Experimentally, Cu15Si4 (I-43d) has a density of 7.78 g/cm³ (cubic).
Q: What does r2SCAN give for Cu15Si4 (I-43d, no. 220)?
A: The elastic shear modulus is 62.2 GPa, the E is 166 GPa, the Poisson's ratio (μ) is 0.33, the density ρ is 7.97 g/cm3, the hydrostatic bulk modulus is 164 GPa and the elastic anisotropy index Aᵁ is 0.27.